Calculated properties

Crystal & Space group & System & Theory & Remark & Result & experiment \\
\hline
RhPt & R-3m & -1.5% biaxial strain in the (10-10) plane & PBEsol & - & strain normal to the (10-10) plane 1.558 % & - \\
SiSbAsO$_7$ & P6$_3$ & - & HSE06@PBE & - & calculated band gap 3.88 eV & - \\
NbWS2Se2 & P-6m2 & - & PBE+D3(BJ) & - & volume 19.2 Å³/atom & - \\
tetragonal hafnia & - & at 4 GPa & r2SCAN & without LO-TO splitting & highest zone-center phonon 687 cm-1 & HfO2 (monoclinic, P21/c) at ambient pressure: highest zone-centre phonon = 774 cm⁻¹ (highest Raman-active mode, Raman spectroscopy) \\